Computed values

PET-OMAD-S (machine-learned potential) gives cubic Cs2SiH6 (space group Fm-3m) (+1% uniaxial strain along [001]) a volume per atom of 16 A^3/atom. PET-OMat-S (machine-learned potential) gives tetragonal TiMo2Al2 (space group P4/mbm) (-3.6% biaxial strain in the (110) plane) a volume per atom of 15 A^3/atom.